Compound  Method  Shortest bond from adsorbate Al to surface Ti [Å]  Shortest bond from adsorbate Al to surface Al [Å]  Shortest bond from adsorbate Br to surface Al [Å]  Al-Br bond length within the adsorbate [Å]  Al-C bond length within the adsorbate [Å]  Longest C-C bond length within the adsorbate [Å]
Al(CH3CH(CH2)CH3)Br adsorbed on Al-terminated γ-TiAl(110)  rev-vdW-DF2  2.67  2.85  2.53  2.62  2.00  1.54